Computed values

r²SCAN gives MnRh$_6$Zn$_5$ (Cmmm) a g(E$_F$) of 0.54 per eV per atom.

r2SCAN+rVV10 predicts that C$_{12}$H$_{19}$NO$_3$ (P1) has a H–O nearest-neighbor distance of 0.99 angstrom, a H–N nearest-neighbor distance of 1.05 angstrom, a C–H nearest-neighbor distance of 1.08 angstrom, a C–O nearest-neighbor distance of 1.25 angstrom and a distance between nearest carbon atoms of 1.39 angstrom.